First-principles data

When Co2B3 (P63/mmc) is calculated with WC, the formation energy is -0.17 eV per atom.